Calculated properties

We ran vdW-DF-cx on the neutral Al_Si defect in rhombohedral AlNbCSi (space group R3m) (28-atom cell) and found that its density of states within about 0.4 eV of the Fermi level is 0.287 states/eV per atom.